Calculated properties

According to PBEsol, Ti2CdI4 in C2/m, #12 has a VRH shear modulus G of 9.35 GPa, an E_VRH of 23.08 GPa, a Poisson's ratio from the Hill-averaged bulk and shear moduli of 0.234, a vL (polycrystal) of 2.263 km/s, a polycrystalline transverse sound velocity of 1.333 km/s and a Debye temperature derived from elastic moduli of 138.1 K.